First-principles data

1. monoclinic CuMgScSe3 (P2_1/m): r2SCAN elastic constant C46 6.6 GPa